α-Al$_2$O$_3$ (1$\bar{1}$02) surface without adsorbates, etch step *OH + *OH → *O + H2O(g) (H2O forming from OH and a neighbouring OH; once the site has reacted with 2 HBr), 1.22 nm² cell
functional: r2SCAN+rVV10
remark: not checked against measurements; the initial surface may have a lower form
activation barrier: 1.54 eV
reverse barrier (from the adsorbed products): 0.11 eV

reaction Ru(tmm)(CO)2* → Ru(tmm)(CO)* + CO* on Al/Ru-terminated RuAl(110), tmm: trimethylenemethane
functional: rev-vdW-DF2
remark: this method puts whole depositions too far uphill
reaction energy (each species adsorbed separately): -0.28 eV

reaction Ti(CH3)Cl3(g) + 7/2 [AlH(CH3)2]2(g) → TiAl(s) + 3 Al(CH3)3(g) + 3 Al(CH3)2Cl(g) + 7/2 H2(g)
functional: CCSD(T) with measured sublimation enthalpies and rev-vdW-DF2's formation energy of the solid
reaction enthalpy at 298 K: 0.89 eV

OH-terminated α-cristobalite SiO$_2$(101) with 4.9 single Si-OH groups per nm², band of the antisymmetric C-H stretch of CH3 bonded to N (the higher in wavenumber of 2 such; 2 modes per cell) at the reacting site after the step O-Mo(NMe2)3* → O-MoH(NMe2)2* + MeN=CH2 (earlier: Mo(NMe2)4 binds at O-H and loses NMe2 as HNMe2), 1.6 nm² cell
functional: DFT-PBEsol
remark: not checked against measurements; the product may have lower forms; rough, from few k-points
infrared intensity (per cell, summed over both in-plane directions): 13 km/mol

ScAl in Pm-3m, W migration by the vacancy mechanism, starting from W on Sc's site and a vacancy of Sc, whose lowest pair has W moved to Al's site
functional: optB86b-vdW on r2SCAN geometries
remark: not checked against measurements; the host rearranges differently round the pair and the lone vacancy
solute-vacancy binding energy (positive if they attract): 0.75 eV

indium zinc oxide (amorphous, 1 In per 3 Zn), Zn atom (bonded to 4 O; 3.71 Å from the defect) at an O vacancy holding one H (charge +1; as H on metal; the missing O was bonded to 4 Zn; nearest metals Zn at 1.9 Å, Zn at 2.0 Å, Zn at 2.1 Å, Zn at 2.7 Å and Zn at 3.4 Å)
functional: LAK on r2SCAN geometries
remark: such values missed their lab check; a learned potential made the glass
quadrupole coupling C_Q of ⁶⁷Zn: -24.2 MHz

single Ga adatom on a bare TiO$_2$ anatase (101) slab
functional: rev-vdW-DF2
remark: the same calculation in r2SCAN+rVV10 missed its lab check on metal adatoms
adsorption energy from the free atom (negative if bound): -2.586 eV

amorphous Si$_3$N$_4$ substrate covered with NH$_2$ at 4.3 per nm² and NH at 4.3 per nm², etch step (*N)2SiF2 + HF(g) + HF(g) → (*N)SiF3 + *NH + HF(g) (HF breaking the Si-N back bond, with a second HF as the proton's relay; once the site has reacted with 1 HF; the site also has a dative bond to *NH), at the Si that starts bonded to F at 1.64, F at 1.68, N at 1.86, N at 1.96 and N at 1.96 Å, whose 1.86 Å bond breaks, 1.16 nm² cell
functional: HSE06-D3(BJ)//r2SCAN+rVV10
remark: one patch of a glass that a learned potential made; one site of one small amorphous model; other bonds change too; the saddle covers only a later part of the step; the surface is metastable, as it has a lower form
calculated gap of the thin slab with its surface states (at the transition state): 5.02 eV

β-Ga2O3 in C2/m, N on O's site next to a vacancy of O, on the O site with 4 Ga neighbours at a mean 2.01 Å and the O site with 3 Ga neighbours at a mean 1.87 Å, net spin 0 μB at charge +3 and 1 μB at charge +2
functional: DFT-r2SCAN
remark: the pair isn't bound at some charges; one charge would lose its carrier to a band; this method missed its lab check
transition level above valence band (+3/+2): -0.01 eV
transition level below conduction band (+3/+2): 3.03 eV

aqueous cleavage of the Si-O bond of SiF-O at a corner of the prism Si$_6$O$_9$, on the edge between its two triangles, whose other corners bear H (a cluster model of SiO$_2$) by HF, 3 further explicit waters, etchant at 1 mol/L, an alternative to the lowest path found, associative path
functional: r2SCAN-D4/SMD//B3LYP-D4
remark: this method missed its lab check
Gibbs energy barrier at 25 °C (largest rise from the reactants or any minimum reached first): 53.9 kJ/mol

S(O)$_2$(OH)(OOH) + SiH$_3$(GeH$_3$) reaction yielding H$_2$SO$_4$ + SiH$_3$(OGeH$_3$) in water, undissociated molecules at 1 mol/L in pure water, no explicit solvent
functional: r2SCAN-D4/SMD//B3LYP-D4
remark: checked against only a few measurements
Gibbs energy of reaction at 25 °C: -431.1 kJ/mol

NbB$_2$ (niobium diboride) in P6/mmm, vacancy-assisted Zr migration, on Nb's site, paired with a vacancy of Nb
functional: PBEsol on r2SCAN geometries
remark: not checked against measurements; activation energies built on it missed their lab check
migration barrier (within the (001) plane): 6.34 eV
upper bound on the migration barrier (in all three dimensions): 9.70 eV
top of the highest hop in which the guest moves (above the lowest guest-vacancy pair): 6.34 eV

the reaction AlHI2* → AlI2* + H* on Al-terminated Ni2Al3(10-11)
functional: harmonic transition-state theory on rev-vdW-DF2
remark: this method missed its lab check on barriers
log10 of the forward rate constant in s⁻¹ (200 °C): 7.1
log10 of the forward rate constant in s⁻¹ (300 °C): 8.1
log10 of the forward rate constant in s⁻¹ (400 °C): 8.8
log10 of the backward rate constant in s⁻¹ (300 °C, per site at unit coverages): 9.7
log10 of the reaction probability per collision from the gas (300 °C): 0.0

amorphous In-Ga oxide (In:Ga = 1:5), O atom (bonded to 3 Ga; 3.79 Å from the defect) at interstitial H (charge +1; as a hydroxyl; nearest metals Ga at 2.4 Å, Ga at 2.5 Å, Ga at 2.7 Å, Ga at 2.7 Å and In at 3.5 Å)
functional: HSE06 on r2SCAN geometries
remark: such values missed their lab check; a learned potential made the glass; includes a lasting rearrangement of the glass
quadrupole coupling C_Q of ¹⁷O: 5.79 MHz

reaction Rh(C2H4)2(acac)* → Rh(C2H4)2* + acac* on Rh(211) precovered with 7.3 CO per nm², 1.78 nm² cell, acac: acetylacetonate
functional: RPBE//rev-vdW-DF2
remark: the barrier may be far too high, as the path may not begin at the reactant's lowest pose; a lower path may have been missed
energy of the transition state relative to the gas-phase reactant: 3.06 eV

the reaction MoBr4* → MoBr3* + Br* on Si-terminated tetragonal MoSi2(112) precovered with 8.1 Cl per nm², 1.24 nm² cell
functional: r2SCAN+rVV10//rev-vdW-DF2
remark: the same calculation in rev-vdW-DF2 missed its lab check on clean surfaces' barriers; the layer has a lower arrangement that the search missed; the saddle has no imaginary mode on a rigid slab; the surface itself rearranges; the layer rearranges into a higher form than its reference, and a lower one may exist; may include a further rebuilding of the surface
energy of the transition state relative to the gas-phase reactant: 1.10 eV

Ga substituting for Hf near the a-HfO$_2$/a-InGa$_3$Zn$_2$O$_8$ interface, 1.7 Å into the amorphous HfO2 from interface 1, at a site bonded to 5 O
functional: DFT-HSE06
remark: one site in one model; this method missed its lab check; includes rebonding
vertical level above valence band of amorphous InGa3Zn2O8 (charge 0 to -1): 2.35 eV
relaxation energy after the vertical transition (charge 0 to -1): 1.31 eV
mass-weighted displacement ΔQ between the charge states (0/-1): 5.4 amu^½ Å

gallium zinc oxide (amorphous, 1 Ga per 1 Zn), O atom (bonded to 1 Ga and 2 Zn; 3.57 Å from the defect) at an O vacancy (charge +2; the missing O was bonded to 3 Ga; nearest metals Ga at 1.8 Å, Ga at 1.8 Å, Ga at 2.3 Å, Zn at 3.3 Å and Zn at 3.4 Å)
functional: DFT-r2SCAN
remark: such values missed their lab check; a learned potential made the glass; includes a lasting rearrangement of the glass
quadrupole coupling C_Q of ¹⁷O: 4.25 MHz
field-gradient asymmetry η: 0.76

bare GaP(110) slab, etch step *GaCl2 + Cl2(g) → *GaCl2-Cl + Cl (on 1 P), where Cl is shared with Ga (Cl2 splitting its Cl-Cl bond; once the site has reacted with 2 Cl2), 1.25 nm² cell
functional: r2SCAN+rVV10
change in the cell's outward dipole (with the products adsorbed, from the surface before the step): 0.00 e Å

pristine ($\bar{1}$11) facet of m-ZrO$_2$, intact adsorbed ZrCp(NMe2)3, coverage 0.75 per nm²
functional: r2SCAN on r2SCAN+rVV10 geometries
shift of the vacuum level by the adsorbate (relative to the adsorbate-free surface): -1.04 eV

cubic diamond (carbon), Al–vacancy pair (Al$_{C}$–V$_{C}$), charge -2, spin 1/2, about C2h symmetry, nucleus: C with 4 C at 1.53 to 1.55 Å, 2.45 Å from the atom with the most spin, mean of 4 alike
functional: DFT-HSE06
isotropic ¹³C hyperfine coupling a: 7.26 MHz
axial ¹³C hyperfine coupling b (A∥ = a + 2b): 1.77 MHz
net spin on the atom (in its Voronoi cell): 0.011 electrons
net s spin on the atom (in its PAW sphere): 0.001 electrons
net p spin on the atom (in its PAW sphere): 0.008 electrons

4H-SiC in P63mc, interstitial Mg, 4H polytype, charge +2
functional: r2SCAN + T-matrix
remark: not checked against measurements; the defect's scattering is probably a little low; a charged defect's resonance can depend on the cell's size
lowest resonant phonon-scattering frequency (sharp or broad, from the scattering phase shifts): 8.3 THz

In$_2$O$_3$ in the amorphous state, In atom (bonded to 5 O; 3.33 Å from the defect) at interstitial H (charge -1; as H on metal; nearest metals In at 2.0 Å, In at 2.1 Å, In at 2.4 Å, In at 2.8 Å and In at 3.3 Å)
functional: DFT-r2SCAN
remark: not checked against measurements; a learned potential made the glass; usually not the lowest form at this charge; without the cell's charged background, about 0.2 eV higher per unit of positive charge; with the core hole its sign may differ
initial-state In 1s binding-energy shift (relative to its element's mean in the defect-free film): 0.23 eV
initial-state In 1s binding-energy shift (relative to the same atom without the defect): 0.04 eV

Ru(0001), with a quarter layer of O in hcp hollows (2×2), band of the wag of CH2 bonded to C and two Ru (mixed with the rock of CH3 bonded to C; one mode per cell) at the reacting site after the step ZnEt2 → ZnEt* + Et*, 1.0 nm² cell
functional: r2SCAN+rVV10
remark: such values missed their lab check in r2SCAN+rVV10; the product may have lower forms
harmonic wavenumber: 1154 cm-1

amorphous 5:1:6 indium-gallium-zinc oxide, O atom (neighbours Zn at 2.01 Å (which has 4 O), In at 2.09 Å (4 O), In at 2.24 Å (5 O), In at 2.28 Å (6 O); 2.61 Å from the defect) at an O vacancy (charge 0; the missing O was bonded to 3 In and 1 Zn; nearest metals Zn at 1.6 Å, In at 2.1 Å, In at 2.3 Å, In at 2.8 Å and In at 2.9 Å), 1 eV broadening, energy scale calibrated to ZnO's measured peak
functional: r2SCAN with a full core hole
remark: such values missed their lab check; a learned potential made the glass
onset of the O K-edge absorption (where the cross-section reaches 0.25 Mb): 531.39 eV
centroid of the O K-edge absorption (over 528 to 548 eV): 538.28 eV
peak energy of the O K-edge absorption (1st of 4 peaks): 533.6 eV
peak energy of the O K-edge absorption (2nd of 4 peaks): 536.1 eV
peak energy of the O K-edge absorption (3rd of 4 peaks): 541.2 eV
peak energy of the O K-edge absorption (4th of 4 peaks): 543.5 eV

Al$_3$O$_3$N in the amorphous state, one Kr atom, at one cell's bottleneck, in a ring of 6 Al, 3 N and 3 O atoms, centred 1.59 Å from the nearest atom of the undisturbed glass, closest contact Kr to Al 2.43 Å
functional: transition-state theory on r2SCAN+rVV10
remark: not checked against measurements; a learned potential made the glass; bonds of the glass change; one of the path's saddles is unconfirmed, so the barrier may be too low; a lower path may be missing; uncertain by an order of magnitude or more; a real film may be far more permeable
log10 of the permeability in mol/(m s Pa) (that cell's, dilute gas, 25 °C): -128.4
log10 of the permeability in mol/(m s Pa) (that cell's, dilute gas, 200 °C): -86.4
log10 of the permeability in mol/(m s Pa) (that cell's, dilute gas, 400 °C): -65.0

indium gallium oxide (amorphous, 3 In per 1 Ga), Ga atom (bonded to 6 O at 1.90 to 2.17 Å), defect-free, quenched sample 7
functional: HSE06 on r2SCAN geometries
remark: such values missed their lab check; a learned potential made the glass
quadrupole coupling C_Q of ⁷¹Ga: -12.0 MHz

(01$\bar{1}$2) surface of α-AlF$_3$ at its pentacoordinate site, ligand transfer F* + AlCl(CH3)2 → Cl* + AlF(CH3)2, which hands Cl to a top Al atom (originally bonded to 5 F; already with 1 Cl in place of as many F), 1.92 nm² cell
functional: r2SCAN+rVV10
remark: other bonds change too; the ligand ends on another atom
zero-point correction to the reaction energy (from the separated reactants to the separated products): -0.04 eV

FeF$_3$(s) in R-3c, etch reaction FeF3(s) + Hhfac(g) → FeF2(hfac)(g) + HF(g)
functional: ωB97M-V//r2SCAN+rVV10
remark: only r2SCAN+rVV10 has a lab check's verdict
overall reaction energy per atom removed: 2.10 eV

single titanium adatom at an A-type step, with its square microfacet, on Zr(0001)
functional: DFT-PBEsol
remark: functionals disagree on its spin
distance to the nearest Zr atom (at the step's foot): 2.75 Å
magnitude of its Hirshfeld spin moment (at the step's foot): 0.86 μB

EtCp–SiI$_3$ bond breaking, cyclo[C(CH$_2$CH$_3$)(SiI$_3$)CHCHCHCH]* → (EtCp)* + SiI$_3$*, on Ni/Si-terminated NiSi (010) (lattice parameters b < a < c)
functional: harmonic transition-state theory on r2SCAN+rVV10//rev-vdW-DF2
remark: the same calculation in rev-vdW-DF2 missed its lab check on barriers; an adsorbate has partly split; the surface itself rearranges
log10 of the backward rate constant in s⁻¹ (300 °C, per site at unit coverages): -9.8

CHOH adsorbed on Ir(111) precovered with 1.9 hfac per nm², 1.61 nm² cell, hfac: hexafluoroacetylacetonate
functional: rev-vdW-DF2
net Bader charge on the adsorbate: 0.26 e
work function change on adsorption: -0.11 eV
highest harmonic wavenumber of the adsorbate: 2931 cm-1